Simulation summary

Q: What does GW (G0W0 from PBEsol) give for trigonal Al3PAs2 (space group No. 156)?
A: The calculated bandgap energy is 2.0 eV.

Task: estimate the EAM (force field) result for tetragonal Fe3Pt2Ni3 (space group No. 99) (uniaxial [110] strain of -1.5%).
Answer: mean atomic volume 12 Å³ per atom

Q: What does PBE give for hexagonal ZrSiC2 (space group No. 186) (lattice parameters set to TiSiC2 values)?
A: The nearest-neighbor distance averaged over all atoms is 1.902 angstrom and the average nearest-neighbor distance at the 4-coordinate Zr site is 2.076 angstrom.

Q: What does PBEsol give for monoclinic ZnSiS3 (space group No. 9) (uniaxial [001] strain of +1.5%)?
A: The lattice parameter along the a axis is 6.205 angstrom, the unit-cell edge length b is 11.03 angstrom, the cell length c is 6.147 angstrom, the mass density is 3.081 g/cm^3, the nearest-neighbor distance averaged over all atoms is 2.139 angstrom and the shortest S–neighbor distance in the first coordination shell is 2.049 angstrom.